[HSE06] 4H-silicon carbide, Au substitutional on Si, 4H polytype, charge -2, spin 1/2, on the hexagonal site of Si, about Cs symmetry, nucleus: Si with 4 C at 1.82 to 1.90 Å, 3.1 Å from the atom with the most spin, mean of 4 alike (remark: the isotropic part lacks core polarization): smallest-magnitude principal value of the ²⁹Si hyperfine tensor = 11.5 MHz, intermediate-magnitude principal value of the ²⁹Si hyperfine tensor = 12.1 MHz, largest-magnitude principal component of A(²⁹Si) = 12.6 MHz